Within PBEsol, ZrSi₂O₆ in P3̄1m is found to have a V/N of 9.4 Å^3/atom.
LuCu₂O₄ in I4₁/a was studied in MACE-MPA-0 (machine-learned potential), where its E_form equals -1.85 eV per atom.